Rb2MoH4Br2 (No. 139) by r2SCAN+rVV10 => formation energy from the elements -0.45 eV atom⁻¹
CaAl2Sb2 (No. 166) by vdW-DF3-opt2 (remark: doubtful: it includes the strain energy of another functional's geometry) => formation energy from the elements -0.46 eV atom⁻¹
LiYSTe (No. 156) by mBEEF => formation energy from the elements -1.80 eV atom⁻¹
BaCa2Pb3S6 (No. 12) by PET-MAD-S 1.6+D3(BJ) (machine-learned potential) => formation energy from the elements -1.63 eV atom⁻¹